Relaxed structures from a DFT study of Si on Hf's site near the interface of HfO2 on Si(001)

They can include metastable forms and reference structures, such as a clean host or a free molecule. Learned potentials proposed many of the starting structures, and made any amorphous part.

A periodic cell (H4Hf38O90Si105, charge -2), relaxed in r2SCAN:
237
Lattice="10.8885 0 0 0 10.8885 0 -0.3885 -0.5417 31.6355" pbc="T T T"
O 1.303 9.382 0.1
Si 7.497 8.572 0.217
O 1.152 4.189 0.262
O 6.414 9.783 0.309
Si 0.152 10.536 0.384
Si 5.224 10.864 0.522
Si 2.373 3.129 0.588
Si 5.793 5.028 0.716
Si 10.841 5.244 0.656
Si 2.359 8.281 0.716
Si 7.396 3.233 0.757
Si 9.276 9.529 1.606
Si 1.196 1.367 1.698
Si 6.675 6.894 1.793
Si 6.445 1.456 1.911
Si 9.264 4.091 1.926
Si 3.936 4.19 1.949
Si 3.833 9.59 1.938
Si 1.096 6.808 1.982
Si 7.967 0.035 3.072
Si 2.476 0.09 3.236
Si 10.68 2.662 3.153
Si 5.256 8.188 3.195
Si 10.565 8.226 3.176
Si 5.163 2.772 3.346
Si 2.548 5.516 3.293
Si 8 5.568 3.257
Si 9.306 1.346 4.537
Si 1.157 4.07 4.544
Si 1.087 9.578 4.546
Si 6.636 9.571 4.515
Si 6.599 4.166 4.596
Si 3.896 6.876 4.628
Si 9.339 6.87 4.648
Si 3.83 1.387 4.666
Si 5.261 0.011 5.918
Si 10.642 0.022 5.945
Si 7.973 2.748 5.901
Si 10.718 5.461 5.923
Si 2.486 8.226 5.921
Si 7.95 8.227 5.947
Si 2.482 2.756 5.985
Si 5.236 5.494 5.978
Si 1.123 1.376 7.313
Si 6.613 1.381 7.292
Si 3.874 4.112 7.335
Si 9.344 4.099 7.274
Si 1.177 6.821 7.311
Si 6.609 6.857 7.316
Si 3.883 9.552 7.283
Si 9.311 9.552 7.337
Si 2.523 0.02 8.625
Si 7.994 5.475 8.617
Si 7.953 0.027 8.684
Si 5.25 2.73 8.661
Si 10.677 2.748 8.661
Si 2.528 5.472 8.697
Si 5.224 8.188 8.657
Si 10.686 8.171 8.664
Si 3.865 1.358 10.017
Si 9.334 1.389 10.031
Si 1.157 4.087 10.047
Si 6.641 4.123 9.98
Si 9.341 6.791 10.037
Si 1.192 9.536 10
Si 6.574 9.539 10.038
Si 3.913 6.818 10.055
Si 10.734 0.025 11.334
Si 7.992 2.788 11.349
Si 5.2 0.006 11.385
Si 2.523 2.709 11.391
Si 5.289 5.429 11.375
Si 10.711 5.449 11.413
Si 7.929 8.126 11.353
Si 2.541 8.181 11.374
Si 6.559 1.461 12.633
Si 9.342 9.52 12.591
Si 3.934 4.047 12.725
Si 1.248 6.781 12.748
Si 1.177 1.349 12.793
Si 9.357 4.087 12.798
Si 6.618 6.754 12.804
Si 3.867 9.514 12.797
Si 7.976 0.075 13.778
Si 10.678 8.161 13.926
Si 5.252 2.708 14.125
Si 2.656 5.422 14.084
Si 5.211 8.101 14.129
Si 2.522 -0.005 14.181
Si -0.133 2.749 14.166
Si 7.988 5.395 14.193
Si 6.675 9.623 15.128
Si 9.222 1.336 15.29
Si 9.478 6.783 15.392
Si 1.098 9.433 15.401
Si 1.325 4.11 15.519
Si 3.956 1.306 15.568
Si 6.587 4.03 15.587
Si 3.932 6.723 15.636
Si 8.116 8.36 16.377
Si 10.318 -0.277 16.514
Si 1.987 7.638 16.616
Si 5.557 -0.012 16.73
Si 0.351 5.892 16.684
Si 7.665 2.298 16.759
Si 2.926 2.974 16.886
Si 5.159 5.2 17.087
O 9.172 9.499 17.19
O 6.62 1.12 17.34
O 7.009 7.658 17.315
O 4.054 4.012 17.616
O 10.615 0.408 18.005
H 8.363 2.851 17.951
H 2.195 8.101 18.011
O 5.03 9.878 17.967
O -0.009 5.421 18.206
O 2.395 2.33 18.318
O 5.778 5.744 18.525
Hf 6.008 7.976 19.001
Hf 9.255 10.189 19.275
Hf 1.015 1.354 19.424
O 7.745 8.945 19.422
O 1.697 10.262 19.541
O 3.936 7.855 19.582
Hf 3.705 9.957 19.677
O 10.608 2.809 19.781
O 8.101 0.845 19.877
O 4.329 1.03 19.945
Hf 10.144 4.831 19.925
O 8.603 6.126 19.859
O 5.981 2.974 20.028
Hf 3.937 3.137 20.123
O 10.138 8.712 20.304
Hf 6.844 4.937 20.404
O 2.491 4.527 20.471
O 8.517 3.739 20.597
O 5.511 9.711 20.625
O 6.536 7.107 20.744
O 10.507 0.345 20.776
Hf 6.258 0.893 20.757
O 4.831 5.031 21.022
O 2.09 1.929 21.057
Hf 3.365 6.581 21.12
Hf 8.404 7.812 21.17
Hf 9.235 1.989 21.337
O 0.355 5.225 21.533
Hf 0.883 9.542 21.463
O 1.538 7.602 21.572
O 2.975 10.034 21.626
O 7.651 9.835 21.918
O 7.36 1.902 22.173
O 4.055 2.848 22.196
Hf 1.683 3.751 22.255
O 4.434 7.631 22.333
O 9.161 6.307 22.432
O 6.928 4.908 22.462
O 5.29 0.454 22.643
O -0.212 2.762 22.563
Hf 3.243 0.841 22.708
Hf 5.728 9.071 22.736
O 3.06 5.376 22.92
O 10.206 8.687 22.863
Hf 0.185 6.713 22.99
Hf 5.05 4.463 23.181
O 1.097 -0.308 23.264
O 7.431 7.902 23.271
O 9.216 0.719 23.48
O 2.068 2.205 23.669
Hf 8.643 9.688 23.737
Hf 7.86 5.942 24.02
Hf 0.241 1.413 24.082
Hf 6.849 1.439 24.094
O 0.883 4.976 24.051
O 6.042 3.194 24.347
O 1.679 7.664 24.334
O 3.368 -0.309 24.466
O 5.759 5.92 24.497
O 6.681 10.306 24.451
O 9.969 6.586 24.847
O 5.022 8.525 24.764
Hf 2.641 5.912 24.921
O 3.709 4.175 25.088
O 8.559 4.34 25.255
Hf 1.723 9.517 25.256
O 0.276 2.79 25.547
O 5.157 1.314 25.59
O 8.863 9.532 25.738
O 0.791 0.339 25.792
O 7.962 1.433 25.849
Hf 10.532 4.728 25.765
O 7.691 6.957 25.868
Hf 4.841 10.235 25.873
Hf 5.702 7.178 26.079
Hf 4.411 2.947 26.43
O 1.439 5.571 26.531
O 3.681 6.772 26.463
Hf 9.471 7.704 26.582
O 0.438 8.616 26.717
O 3.121 9.453 26.774
Hf 7.838 3.194 26.917
O 5.983 4.14 26.923
O 6.237 9.053 27.098
Hf 8.086 -0.277 27.402
Hf 0.537 1.764 27.366
O 2.563 2.636 27.356
O 9.809 3.316 27.384
O 9.952 5.925 27.525
O 4.57 0.291 27.911
O 9.906 0.424 27.858
Hf 2.345 6.599 28.07
O 7.277 1.559 28.202
O 6.138 6.842 28.166
O 9.07 8.86 28.222
O 1.525 0.19 28.543
O 3.721 5.231 28.615
Hf 0.031 9.676 28.72
O 4.809 2.865 28.808
O 7.849 4.312 28.764
Hf 3.214 9.909 28.81
Hf 5.897 4.928 28.89
Si 6.212 8.457 28.908
Hf 10.156 4.577 29.042
O 1.771 8.411 28.991
O 0.59 2.929 29.09
O 6.817 10.104 29.134
Hf 2.565 3.57 29.177
O 1.258 5.319 29.194
O 4.595 8.53 29.212
Hf 5.696 1.067 29.309
O 7.081 7.758 30.231
O 10.253 10.317 30.483
O 4.377 0.004 30.643
O 2.776 2.461 30.8
O 5.354 4.883 30.77
H 7.2 2.293 30.918
O 9.777 5.175 30.889
H 2.674 7.054 31.227

A periodic cell (H4Hf38O90Si105), relaxed in r2SCAN:
237
Lattice="10.8885 0 0 0 10.8885 0 -0.3885 -0.5417 31.6355" pbc="T T T"
O 1.314 9.364 0.1
O 1.137 4.149 0.281
Si 7.497 8.491 0.436
O 6.451 9.742 0.374
Si 0.153 10.509 0.361
Si 5.255 10.833 0.546
Si 2.369 3.098 0.576
Si 10.846 5.231 0.649
Si 7.413 3.23 0.744
Si 5.802 5.023 0.706
Si 2.371 8.261 0.703
Si 1.189 1.342 1.69
Si 9.306 9.516 1.654
Si 6.468 1.453 1.907
Si 9.262 4.088 1.927
Si 3.937 4.175 1.928
Si 6.641 6.833 1.914
Si 3.836 9.567 1.94
Si 1.106 6.794 1.973
Si 7.975 0.033 3.087
Si 10.681 2.65 3.144
Si 2.476 0.071 3.227
Si 5.227 8.177 3.243
Si 10.59 8.206 3.195
Si 5.17 2.764 3.332
Si 2.553 5.5 3.282
Si 8.01 5.524 3.309
Si 9.309 1.346 4.539
Si 1.158 4.059 4.529
Si 6.636 9.567 4.519
Si 3.833 1.378 4.644
Si 6.594 4.136 4.614
Si 3.872 6.858 4.645
Si 1.099 9.566 4.551
Si 9.349 6.859 4.656
Si 5.26 0.009 5.917
Si 10.647 0.014 5.941
Si 7.97 2.733 5.916
Si 10.726 5.446 5.927
Si 2.477 8.217 5.94
Si 7.952 8.221 5.947
Si 2.485 2.748 5.97
Si 5.232 5.479 5.983
Si 1.127 1.375 7.3
Si 6.607 1.373 7.297
Si 3.868 4.101 7.33
Si 9.34 4.095 7.271
Si 1.168 6.813 7.318
Si 6.605 6.852 7.306
Si 9.311 9.548 7.33
Si 3.882 9.55 7.278
Si 2.522 0.022 8.625
Si 7.987 5.472 8.618
Si 7.953 0.017 8.689
Si 5.245 2.728 8.667
Si 10.68 2.746 8.657
Si 2.525 5.463 8.701
Si 5.225 8.187 8.656
Si 10.677 8.17 8.67
Si 3.859 1.361 10.018
Si 9.335 1.39 10.022
Si 1.152 4.082 10.046
Si 6.636 4.122 9.979
Si 3.91 6.819 10.047
Si 9.327 6.793 10.033
Si 1.188 9.539 9.992
Si 6.571 9.532 10.036
Si 10.735 0.028 11.342
Si 5.198 0.002 11.393
Si 2.518 2.713 11.405
Si 7.993 2.789 11.352
Si 5.284 5.435 11.382
Si 10.697 5.446 11.415
Si 7.918 8.125 11.371
Si 2.537 8.189 11.374
Si 6.562 1.462 12.632
Si 9.337 9.526 12.592
Si 3.92 4.067 12.73
Si 1.223 6.801 12.733
Si 1.173 1.354 12.801
Si 9.345 4.09 12.802
Si 6.602 6.76 12.817
Si 3.859 9.517 12.8
Si 7.974 0.081 13.811
Si 10.67 8.174 13.965
Si 5.253 2.726 14.139
Si 2.636 5.447 14.103
Si 2.521 -0.001 14.202
Si -0.143 2.755 14.177
Si 7.978 5.398 14.212
Si 5.197 8.113 14.153
Si 6.673 9.621 15.146
Si 9.228 1.345 15.313
Si 9.457 6.784 15.419
Si 1.106 9.439 15.436
Si 1.308 4.115 15.518
Si 3.952 1.327 15.569
Si 6.585 4.043 15.612
Si 3.912 6.748 15.659
Si 8.094 8.358 16.427
Si 10.309 -0.275 16.558
Si 5.547 0.005 16.747
Si 0.331 5.88 16.721
Si 1.968 7.64 16.672
Si 7.67 2.313 16.799
Si 2.908 2.983 16.898
Si 5.146 5.219 17.117
O 9.159 9.501 17.192
O 6.62 1.132 17.34
O 6.944 7.656 17.298
O 4.033 4.03 17.597
O 5.001 9.9 17.948
O 10.578 0.421 18.027
H 8.363 2.861 17.991
H 2.135 8.071 18.077
O -0.005 5.4 18.227
O 2.353 2.338 18.297
O 5.758 5.754 18.544
Hf 6.005 7.984 19.046
Hf 9.229 10.203 19.315
O 7.76 8.919 19.378
Hf 1.005 1.364 19.45
O 1.69 10.275 19.509
O 3.931 7.881 19.553
Hf 3.693 9.98 19.68
O 10.576 2.8 19.781
O 8.591 6.108 19.829
O 8.087 0.874 19.884
O 4.31 1.059 19.916
O 5.978 2.996 20.018
Hf 10.128 4.816 19.96
Hf 3.93 3.171 20.152
O 10.161 8.703 20.259
Hf 6.856 4.946 20.443
O 2.489 4.553 20.458
O 5.533 9.73 20.584
Hf 6.237 0.949 20.738
O 8.514 3.741 20.652
O 10.5 0.341 20.788
O 6.557 7.126 20.777
O 4.834 5.049 21.022
O 2.087 1.951 21.056
Hf 3.339 6.595 21.095
Hf 8.457 7.808 21.182
Hf 9.233 1.981 21.381
O 0.366 5.215 21.537
O 1.529 7.596 21.546
Hf 0.867 9.527 21.456
O 2.951 10.041 21.608
O 7.748 9.762 21.833
O 7.338 1.92 22.179
O 4.03 2.897 22.201
Hf 1.7 3.768 22.285
O 4.439 7.636 22.282
O 9.158 6.263 22.421
O 6.922 4.9 22.493
O 5.265 0.472 22.586
O -0.195 2.778 22.571
Hf 3.244 0.844 22.691
Hf 5.771 9.045 22.675
O 10.189 8.64 22.8
O 3.042 5.442 22.893
Hf 0.183 6.693 22.981
Hf 5.025 4.537 23.179
O 1.038 -0.332 23.267
O 7.458 7.892 23.294
O 9.224 0.754 23.444
O 2.074 2.201 23.672
Hf 8.66 9.71 23.714
Hf 7.871 5.931 24.048
Hf 0.249 1.419 24.086
Hf 6.845 1.462 24.101
O 0.91 4.977 24.061
O 1.65 7.689 24.303
O 6.736 10.328 24.267
O 3.318 -0.281 24.425
O 5.931 3.209 24.375
O 5.776 5.966 24.524
O 4.972 8.563 24.659
O 9.97 6.546 24.835
Hf 2.661 6.004 24.914
O 3.676 4.243 24.988
Hf 1.714 9.532 25.231
O 8.57 4.302 25.302
O 5.169 1.291 25.54
O 0.305 2.781 25.571
O 8.913 9.482 25.701
O 0.814 0.344 25.786
O 7.941 1.419 25.837
Hf 10.557 4.703 25.771
Hf 4.809 10.256 25.827
O 7.716 6.926 25.906
Hf 5.759 7.327 26.05
Hf 4.452 2.999 26.238
O 1.483 5.612 26.521
O 3.754 6.803 26.464
Hf 9.521 7.667 26.566
O 0.458 8.623 26.707
O 6.344 9.266 26.736
O 3.136 9.45 26.757
Hf 7.878 3.117 26.972
O 5.999 4.04 26.975
O 2.696 2.623 27.322
Hf 8.031 -0.443 27.402
Hf 0.548 1.714 27.379
O 9.84 3.268 27.429
O 10.01 5.883 27.527
O 9.937 0.365 27.816
O 4.595 0.261 27.928
Hf 2.42 6.574 28.074
O 7.317 1.401 28.246
O 6.221 6.931 28.204
O 9.1 8.794 28.216
O 1.569 0.157 28.563
O 3.808 5.188 28.574
Hf 0.046 9.655 28.692
O 7.862 4.264 28.791
Hf 3.236 9.865 28.786
Hf 5.945 4.912 28.908
O 4.905 2.844 29.041
Hf 10.262 4.548 29.045
O 1.795 8.374 28.968
O 0.688 2.9 29.07
Hf 2.677 3.515 29.148
O 6.801 9.818 29.131
O 1.35 5.276 29.199
Hf 5.695 1.044 29.324
Si 6.188 8.264 29.258
O 4.557 8.415 29.334
O 7.041 7.523 30.484
O 10.24 10.281 30.471
O 4.428 -0.048 30.669
O 2.777 2.415 30.807
O 5.378 4.963 30.79
H 7.282 2.283 30.931
O 9.813 5.164 30.876
H 2.69 7.028 31.225

A periodic cell (H4Hf38O90Si105), relaxed in r2SCAN:
237
Lattice="10.8885 0 0 0 10.8885 0 -0.3885 -0.5417 31.6355" pbc="T T T"
O 6.444 9.375 0.015
O 1.294 9.207 0.13
O 1.173 4.035 0.283
Si 7.471 8.1 0.307
Si 0.146 10.36 0.382
Si 5.375 10.566 0.39
Si 2.403 2.973 0.52
Si 7.431 3.072 0.736
Si 5.773 4.824 0.724
Si 0.015 5.124 0.683
Si 2.389 8.126 0.689
Si 9.266 9.274 1.557
Si 1.224 1.202 1.657
Si 6.529 1.21 1.813
Si 9.294 3.947 1.897
Si 6.61 6.642 1.94
Si 3.911 9.423 1.872
Si 3.948 3.972 1.95
Si 1.174 6.651 2.004
Si 8.014 10.712 3.033
Si 10.715 2.509 3.115
Si 5.233 8.023 3.237
Si 10.602 8.061 3.156
Si 2.534 10.815 3.171
Si 5.217 2.529 3.274
Si 2.595 5.333 3.3
Si 8.026 5.356 3.294
Si 9.335 1.183 4.485
Si 1.171 3.915 4.525
Si 1.128 9.43 4.497
Si 6.655 9.415 4.499
Si 3.862 1.216 4.627
Si 6.614 3.949 4.571
Si 3.893 6.713 4.649
Si 9.368 6.714 4.627
Si 2.518 2.609 5.948
Si 8 2.574 5.882
Si 10.743 5.315 5.913
Si 2.488 8.085 5.917
Si 7.979 8.082 5.926
Si 5.288 10.751 5.905
Si 10.685 10.77 5.902
Si 5.269 5.325 5.952
Si 9.354 3.961 7.245
Si 6.63 1.243 7.278
Si 1.149 1.25 7.277
Si 3.889 3.977 7.309
Si 1.18 6.694 7.302
Si 6.629 6.716 7.281
Si 3.896 9.419 7.26
Si 9.338 9.428 7.299
Si 2.545 -0.093 8.607
Si 5.272 2.615 8.648
Si 10.706 2.633 8.636
Si 8.011 5.351 8.599
Si 5.248 8.063 8.632
Si 7.984 -0.098 8.668
Si 2.548 5.353 8.68
Si 10.699 8.063 8.654
Si 3.877 1.26 9.998
Si 9.354 1.292 10.006
Si 1.169 3.984 10.028
Si 6.65 4.021 9.967
Si 3.925 6.718 10.032
Si 9.343 6.691 10.013
Si 1.204 9.441 9.979
Si 6.589 9.428 10.012
Si -0.132 -0.058 11.329
Si 8.015 2.701 11.34
Si 5.222 -0.087 11.374
Si 2.541 2.625 11.385
Si 5.303 5.347 11.37
Si 10.718 5.362 11.4
Si 7.94 8.034 11.351
Si 2.56 8.104 11.361
Si 6.574 1.385 12.621
Si 9.348 9.45 12.575
Si 3.93 3.991 12.717
Si 1.234 6.733 12.722
Si 1.191 1.28 12.787
Si 9.36 4.019 12.791
Si 6.617 6.686 12.802
Si 3.877 9.444 12.789
Si 7.987 0.008 13.799
Si 10.689 8.123 13.958
Si 5.272 2.668 14.129
Si 2.646 5.383 14.088
Si 5.223 8.051 14.141
Si 2.543 -0.061 14.195
Si -0.122 2.692 14.162
Si 7.996 5.341 14.204
Si 6.682 9.569 15.152
Si 9.239 1.292 15.289
Si 9.461 6.75 15.411
Si 1.115 9.401 15.438
Si 1.309 4.072 15.511
Si 3.961 1.29 15.564
Si 6.591 4.005 15.609
Si 3.919 6.698 15.635
Si 8.121 8.338 16.445
Si 10.325 10.595 16.569
Si 5.558 -0.019 16.742
Si 0.334 5.853 16.706
Si 1.983 7.598 16.658
Si 7.691 2.278 16.776
Si 2.915 2.96 16.887
Si 5.145 5.199 17.113
O 9.18 9.484 17.216
O 6.65 1.092 17.327
O 6.987 7.653 17.348
O 4.036 4.007 17.595
O 10.57 0.45 18.025
H 8.402 2.821 17.961
O 5 9.901 17.962
H 2.164 8.014 18.067
O -0.023 5.427 18.224
O 2.333 2.339 18.282
O 5.726 5.771 18.537
Hf 5.969 8.045 19.03
Hf 9.202 10.283 19.324
O 7.706 9.024 19.407
Hf 0.974 1.439 19.459
O 1.664 10.344 19.542
O 3.904 7.944 19.576
Hf 3.672 10.054 19.703
O 10.565 2.887 19.791
O 8.068 0.959 19.905
O 4.312 1.123 19.929
O 8.582 6.203 19.862
O 5.968 3.064 20.037
Hf 10.113 4.907 19.972
Hf 3.929 3.235 20.172
O 10.103 8.803 20.318
Hf 6.827 5.012 20.445
O 2.479 4.624 20.471
O 8.496 3.824 20.645
O 5.493 9.797 20.61
O 6.514 7.181 20.75
O 10.471 0.434 20.8
Hf 6.226 0.994 20.794
O 2.079 2.047 21.055
O 4.817 5.118 21.053
Hf 3.338 6.679 21.134
Hf 8.381 7.899 21.182
Hf 9.196 2.072 21.394
O 0.346 5.346 21.547
Hf 0.852 9.644 21.483
O 1.52 7.709 21.575
O 2.939 10.134 21.632
O 7.656 9.949 21.877
O 7.305 2.014 22.226
O 4.069 2.938 22.221
Hf 1.657 3.882 22.274
O 4.423 7.744 22.308
O 9.152 6.409 22.439
O 6.922 4.981 22.494
O 5.228 0.525 22.628
O -0.237 2.901 22.564
Hf 3.201 0.962 22.7
Hf 5.71 9.193 22.71
O 3.042 5.491 22.927
O 10.195 8.804 22.874
Hf 0.18 6.839 23.007
Hf 5.025 4.571 23.213
O 1.047 -0.16 23.26
O 7.427 8.025 23.253
O 9.192 0.875 23.478
O 2.042 2.353 23.666
Hf 8.62 9.828 23.718
Hf 7.877 6.045 24.03
Hf 0.22 1.575 24.108
O 0.881 5.122 24.079
Hf 6.885 1.61 24.19
O 1.667 7.81 24.329
O 6.694 -0.404 24.41
O 5.767 6.079 24.449
O 3.286 -0.11 24.459
O 6.028 3.369 24.474
O 4.974 8.709 24.684
Hf 2.63 6.072 24.944
O 9.97 6.726 24.86
O 3.745 4.373 25.096
Hf 1.648 9.67 25.246
O 8.568 4.505 25.347
O 0.269 2.966 25.555
O 5.198 1.482 25.676
O 8.86 9.709 25.718
O 0.769 0.516 25.807
Hf 10.562 4.905 25.817
O 7.687 7.137 25.818
Hf 4.733 10.439 25.822
O 8.019 1.628 25.905
Hf 5.695 7.352 25.957
O 3.749 6.925 26.446
Hf 4.541 3.207 26.464
O 1.495 5.753 26.587
Hf 9.446 7.844 26.589
O 0.381 8.809 26.691
O 3.046 9.622 26.736
O 6.159 9.293 26.903
Hf 7.874 3.396 27.058
O 6.077 4.386 27.124
O 2.609 2.866 27.31
Hf 8.148 -0.077 27.361
Hf 0.603 1.972 27.374
O 9.884 3.503 27.452
O 9.99 6.114 27.562
O 4.588 0.302 27.919
O 9.918 0.619 27.887
Hf 2.539 6.753 28.143
O 6.369 7.2 28.128
O 9.051 9.042 28.191
O 7.25 1.664 28.254
O 1.515 0.353 28.535
Si 6.001 8.772 28.498
O 4.713 2.808 28.736
O 3.926 5.412 28.685
Hf 0.022 9.808 28.661
Hf 3.141 10.078 28.808
O 7.981 4.466 28.881
O 4.457 8.52 28.952
O 1.753 8.558 28.978
O 0.731 3.097 29.104
Hf 10.341 4.751 29.079
O 6.782 10.083 29.108
Hf 2.755 3.687 29.19
Hf 6.23 5.414 29.211
O 1.418 5.474 29.23
Hf 5.65 1.184 29.319
O 10.301 10.242 30.498
O 4.424 -0.133 30.615
O 7.117 6.702 30.573
O 2.83 2.4 30.745
O 5.235 4.627 30.778
H 7.246 2.197 30.886
O 9.907 5.181 30.948
H 2.684 6.918 31.176

A periodic cell (H4Hf38O90Si105), relaxed in r2SCAN:
237
Lattice="10.8885 0 0 0 10.8885 0 -0.3885 -0.5417 31.6355" pbc="T T T"
O 1.301 9.385 0.095
Si 7.504 8.575 0.201
O 1.148 4.185 0.259
O 6.42 9.78 0.315
Si 0.151 10.539 0.368
Si 5.23 10.864 0.505
Si 2.374 3.129 0.566
Si 10.841 5.246 0.639
Si 7.402 3.236 0.731
Si 5.793 5.027 0.7
Si 2.363 8.279 0.686
Si 9.278 9.531 1.589
Si 1.198 1.369 1.677
Si 6.678 6.893 1.772
Si 6.453 1.46 1.885
Si 9.263 4.09 1.905
Si 3.936 4.191 1.929
Si 3.834 9.588 1.911
Si 1.101 6.81 1.956
Si 7.967 0.038 3.05
Si 10.682 2.664 3.13
Si 2.478 0.087 3.208
Si 8 5.566 3.234
Si 5.257 8.189 3.169
Si 10.569 8.227 3.151
Si 5.167 2.773 3.321
Si 2.547 5.518 3.269
Si 9.305 1.351 4.509
Si 1.155 4.073 4.515
Si 1.089 9.579 4.516
Si 6.634 9.573 4.486
Si 3.833 1.386 4.632
Si 6.598 4.166 4.568
Si 3.894 6.88 4.598
Si 9.341 6.87 4.616
Si 5.262 0.012 5.894
Si 10.644 0.023 5.917
Si 7.969 2.752 5.878
Si 10.716 5.461 5.9
Si 2.484 8.23 5.897
Si 7.949 8.228 5.919
Si 2.483 2.757 5.954
Si 5.233 5.493 5.951
Si 9.339 4.103 7.247
Si 1.124 1.381 7.28
Si 6.61 1.385 7.266
Si 3.871 4.112 7.304
Si 1.173 6.824 7.284
Si 6.606 6.859 7.283
Si 3.88 9.556 7.255
Si 9.31 9.553 7.305
Si 2.52 0.026 8.607
Si 5.246 2.734 8.644
Si 10.678 2.752 8.637
Si 7.985 5.476 8.599
Si 5.222 8.191 8.634
Si 10.681 8.176 8.645
Si 7.954 0.025 8.663
Si 2.524 5.471 8.676
Si 3.861 1.365 9.999
Si 9.335 1.393 10.005
Si 1.154 4.086 10.025
Si 6.636 4.123 9.964
Si 3.91 6.82 10.028
Si 9.331 6.795 10.012
Si 1.189 9.541 9.976
Si 6.572 9.538 10.014
Si 10.734 0.029 11.328
Si 7.992 2.787 11.339
Si 7.92 8.128 11.35
Si 5.2 0.004 11.376
Si 2.518 2.715 11.387
Si 5.282 5.434 11.368
Si 10.697 5.446 11.399
Si 2.538 8.188 11.36
Si 6.565 1.457 12.624
Si 9.337 9.524 12.58
Si 3.921 4.062 12.72
Si 1.225 6.797 12.722
Si 1.174 1.354 12.788
Si 9.347 4.088 12.79
Si 6.605 6.759 12.8
Si 3.862 9.515 12.786
Si 7.973 0.073 13.809
Si 10.671 8.17 13.952
Si 5.253 2.718 14.131
Si 2.634 5.438 14.097
Si 5.201 8.109 14.14
Si 2.523 -0.004 14.189
Si -0.143 2.752 14.17
Si 7.979 5.395 14.201
Si 6.675 9.61 15.148
Si 9.23 1.338 15.31
Si 9.463 6.779 15.41
Si 1.108 9.434 15.424
Si 1.309 4.105 15.521
Si 3.954 1.314 15.565
Si 6.586 4.036 15.604
Si 3.916 6.741 15.647
Si 8.104 8.351 16.427
Si 10.318 -0.279 16.558
Si 0.336 5.877 16.721
Si 1.976 7.638 16.663
Si 5.547 -0.011 16.753
Si 7.668 2.304 16.794
Si 2.912 2.967 16.901
Si 5.144 5.209 17.111
O 9.169 9.492 17.2
O 6.621 1.12 17.335
O 6.972 7.656 17.325
O 4.033 4.021 17.582
O 10.599 0.409 18.03
H 8.36 2.852 17.988
O 5.007 9.885 17.963
H 2.156 8.078 18.065
O -0.007 5.41 18.231
O 2.371 2.31 18.302
O 5.753 5.744 18.54
Hf 5.998 7.972 19.052
Hf 9.251 10.19 19.316
O 7.75 8.933 19.422
Hf 1.016 1.359 19.463
O 1.69 10.259 19.543
O 3.928 7.853 19.584
Hf 3.696 9.961 19.701
O 10.599 2.804 19.793
O 8.099 0.85 19.892
O 4.34 1.025 19.945
O 8.592 6.11 19.855
O 5.994 2.972 20.033
Hf 10.134 4.822 19.966
Hf 3.956 3.13 20.194
O 10.142 8.701 20.313
Hf 6.851 4.92 20.445
O 2.5 4.517 20.487
O 8.523 3.732 20.648
O 5.518 9.691 20.616
O 10.506 0.339 20.795
Hf 6.26 0.873 20.78
O 6.538 7.096 20.768
O 2.103 1.927 21.074
O 4.838 5.018 21.05
Hf 3.361 6.574 21.139
Hf 8.412 7.806 21.189
Hf 9.23 1.974 21.382
O 0.365 5.225 21.547
Hf 0.884 9.533 21.48
O 1.542 7.596 21.578
O 2.975 10.026 21.633
O 7.661 9.83 21.909
O 7.343 1.894 22.196
O 4.078 2.826 22.23
Hf 1.681 3.754 22.282
O 4.434 7.631 22.339
O 9.165 6.297 22.428
O 6.934 4.889 22.49
O 5.283 0.419 22.65
O -0.205 2.766 22.575
Hf 3.237 0.82 22.743
Hf 5.735 9.059 22.753
O 3.062 5.376 22.929
O 10.21 8.685 22.865
Hf 0.187 6.713 23.004
Hf 5.052 4.464 23.215
O 1.108 -0.303 23.268
O 7.447 7.903 23.275
O 9.23 0.722 23.46
O 2.072 2.205 23.684
Hf 8.649 9.694 23.744
Hf 7.871 5.941 24.034
Hf 0.246 1.413 24.097
Hf 6.839 1.438 24.121
O 0.886 4.975 24.059
O 1.674 7.667 24.338
O 6.029 3.196 24.397
O 3.365 -0.32 24.484
O 5.77 5.926 24.503
O 6.699 10.302 24.455
O 9.968 6.587 24.849
O 5.033 8.524 24.767
Hf 2.641 5.921 24.933
O 3.711 4.186 25.088
O 8.566 4.34 25.258
Hf 1.72 9.511 25.275
O 5.159 1.297 25.591
O 0.283 2.792 25.556
O 8.882 9.536 25.739
O 0.79 0.334 25.799
O 7.978 1.438 25.846
Hf 10.537 4.727 25.773
O 7.696 6.959 25.875
Hf 4.84 10.225 25.889
Hf 5.707 7.175 26.089
Hf 4.429 2.952 26.417
O 1.441 5.575 26.538
O 3.684 6.78 26.466
Hf 9.472 7.703 26.591
O 0.445 8.61 26.735
O 3.122 9.443 26.786
Hf 7.845 3.202 26.922
O 5.99 4.154 26.925
O 6.242 9.052 27.104
O 2.577 2.64 27.345
Hf 8.098 -0.271 27.403
Hf 0.547 1.767 27.373
O 9.815 3.32 27.39
O 9.956 5.926 27.527
O 4.571 0.287 27.91
O 9.912 0.429 27.861
Hf 2.348 6.607 28.076
O 7.279 1.564 28.193
O 6.142 6.847 28.17
O 9.072 8.864 28.224
O 1.529 0.192 28.547
O 3.728 5.24 28.611
Hf 0.036 9.677 28.715
O 4.815 2.869 28.802
O 7.853 4.313 28.768
Hf 3.215 9.909 28.818
Hf 5.905 4.934 28.884
Si 6.217 8.466 28.902
Hf 10.168 4.581 29.04
O 1.775 8.416 29.007
O 0.605 2.934 29.089
O 6.822 10.111 29.135
Hf 2.582 3.575 29.16
O 1.266 5.324 29.201
O 4.603 8.535 29.222
Hf 5.699 1.07 29.295
O 7.094 7.764 30.224
O 10.244 10.325 30.478
O 4.378 0.01 30.641
O 2.787 2.464 30.791
O 5.339 4.889 30.764
H 7.226 2.3 30.901
O 9.771 5.186 30.887
H 2.68 7.052 31.202
